Calculated properties

compound & symmetry & system & theory & remark & result \\
\hline
BaPt2Zn4 & P42/mnm & Pd substituting for Pt, 1 in 8 & r²SCAN & - & substitution energy 0.40 eV \\
La3Al3Si & Imm2 & - & HSE & doubtful: it includes the strain energy of another functional's geometry & formation energy -0.61 eV/atom \\
Sc$_4$Nb$_4$Bi$_3$As & No. 38 & - & r²SCAN & - & density of states within about 0.4 eV of the Fermi level 0.675 states/eV per atom; energy of mixing from ScNbBi and ScNbAs in the I4/mmm structure 35.89 meV/atom \\
CaMg$_5$P$_4$ & No. 164 & neutral P vacancy defect ($\mathrm{Vac_{P}}$) (next to 7 Mg), supercell of 40 atoms & r²SCAN & doubtful & net spin moment of the cell 1 μB \\